crystal; space group; method; result
CdI2-type magnesium iodide; No. 164; r2SCAN+rVV10 and r2SCAN; hole polaron mass 2.0 m_e
GaMoF6; R-3; r2SCAN + SOC; "magnetic anisotropy constant -0.24 MJ/m³; magnetic anisotropy energy -0.15 meV per magnetic atom"